Q: What does DFT (PBEsol) give for TiNb2MoN4 (P-3m1) (-1.5% biaxial strain in the (0001) plane, other dimensions held)?
A: The density of states within about 0.2 eV of the Fermi level is 0.383 states/eV per atom, the energy relative to the unstrained cell is 11.90 meV/atom and the mean in-plane stress, positive in tension is -12.37 GPa.